Within PET-OMAD-S (machine-learned potential), Cd8STe7 in #47 is found to have a frequency of the lowest Γ-point optical mode (negative values denote imaginary frequencies) of -31.04 cm-1.

Within SevenNet-l3i5 (machine-learned potential), Mg2PBr in #156 (-3.6% isotropic strain within the (0001) plane) is found to have a frequency of the lowest Γ-point optical mode (negative values denote imaginary frequencies) of 75.34 cm-1.

Sr2HfNbO6 in #87 was studied in SevenNet-l3i5 (machine-learned potential), where its frequency of the lowest Γ-point optical mode (negative values denote imaginary frequencies) equals -59.24 cm-1.

In6As5Sb in P3m1 was studied in PET-OMat-S (machine-learned potential), where its frequency of the lowest Γ-point optical mode (negative values denote imaginary frequencies) equals 24.97 cm-1.

Within PBEsol, SiGe in #53 (-2% isotropic strain within the (001) plane) is found to have a frequency of the lowest Γ-point optical mode (negative values denote imaginary frequencies) of 66.71 cm-1.

BiGa2AlN4 in #6 was studied in PET-OMAD-S+D3(BJ) (machine-learned potential), where its frequency of the lowest Γ-point optical mode (negative values denote imaginary frequencies) equals 84.33 cm-1.

Within PET-OMAD-S+D3(BJ) (machine-learned potential), In3GaTe2Se2 in #156 is found to have a frequency of the lowest Γ-point optical mode (negative values denote imaginary frequencies) of 20.27 cm-1.

Within PBEsol+D3(BJ)-ATM, cubic indium(III) arsenide in #216 (+0.75% isotropic strain within the (110) plane) is found to have a frequency of the lowest Γ-point optical mode (negative values denote imaginary frequencies) of 213.8 cm-1.

Within MACE-MPA-0 (machine-learned potential), RuNiSi4 in #166 is found to have a frequency of the lowest Γ-point optical mode (negative values denote imaginary frequencies) of 59.28 cm-1.

Within PBE+D3(BJ), aluminum thiophosphate in #112 (+1% isotropic strain within the (001) plane) is found to have a frequency of the lowest Γ-point optical mode (negative values denote imaginary frequencies) of 69.90 cm-1.

Within PBE, MgCdS2 in #160 is found to have a frequency of the lowest Γ-point optical mode (negative values denote imaginary frequencies) of 62.54 cm-1.

Within MACE-MPA-0+D3(BJ) (machine-learned potential), Mg2LaTaO6 in C2/m is found to have a frequency of the lowest Γ-point optical mode (negative values denote imaginary frequencies) of -122.2 cm-1.